r²SCAN gives V_O–N complex near the a-SiO₂/a-InGaZnO₄ interface, model 2 (6.6 Å into the amorphous InGaZnO4 from interface 1) (remark: one site in one model; a metastable level in HSE06; the glass itself may hold the carrier; the same calculation in HSE06 missed its lab check) a transition level above valence band of amorphous InGaZnO4 (0/-1) of 0.48 eV.
r²SCAN gives substitutional N on an O site near the amorphous Al₂O₃/amorphous InGaZnO₄ interface (2.5 Å into the amorphous InGaZnO4 from interface 1) (remark: one site in one model; a metastable level in HSE06; the glass itself may hold the carrier; includes a wider rearrangement of the stack; the same calculation in HSE06 missed its lab check) a transition level above valence band of amorphous InGaZnO4 (+1/0) of 0.96 eV.